amorphous SiO2 after drying, with exposed, strained Si and a free OH coverage of 1.4 per nm², reaction [C4H9S]* + MoCl5 → Cl* + [C4H9S]MoCl4 at a full inhibitor layer of butanethiol (bound by BuSH → C4H9S* + H*; 0.7 per nm²), 1.45 nm² cell, gas at 10 Pa by transition-state theory on r²SCAN+rVV10 (remark: not checked against measurements; an unconfirmed saddle; one patch of a glass that a learned potential made; the slab has a lower form; with estimated vibrations) => Arrhenius activation energy of the reaction from the adsorbed state (400 °C) 1.05 eV, log10 of the prefactor of the reaction from the adsorbed state in s⁻¹ (400 °C) 13.2, log10 of the rate constant of the reaction from the adsorbed state in s⁻¹ (400 °C) 5.3, log10 of the reverse rate constant in s⁻¹ (400 °C) 4.7, log10 of the reaction probability per collision (400 °C) -6.6
amorphous Si3N4 with 4.3 NH2 and 4.3 NH per nm², reaction N-H* + Ru(EtCp)2 → N-Ru(EtCp)* + EtCpH (Ru(EtCp)2 = bis(ethylcyclopentadienyl)ruthenium) at a full inhibitor layer of butylamine (bound by BuNH2 → C4H11N*; 1.7 per nm²), 1.16 nm² cell, gas at 10 Pa by transition-state theory on ωB97M-V//r²SCAN+rVV10 (remark: not checked against measurements; an unconfirmed saddle; its edge-sharing tetrahedra may be unusually reactive; one patch of a glass that a learned potential made; the slab has a lower form; with estimated vibrations) => Arrhenius activation energy of the reaction from the adsorbed state (250 °C) 3.04 eV, log10 of the rate constant of the reaction from the adsorbed state in s⁻¹ (250 °C) -16.3, log10 of the reverse rate constant in s⁻¹ (250 °C) 8.0, log10 of the reaction probability per collision (250 °C) -23.2